{"formula": "CsAuC2", "sg": "P4/mmm, no. 123", "xc": "HSE", "formation enthalpy [eV atom⁻¹]": 0.14}
{"formula": "CsThS2F", "sg": "P21/m", "xc": "PET-MAD-S 1.6 (machine-learned potential)", "min. optical phonon freq. at Γ (imag. as negative) [cm⁻¹]": 23.94}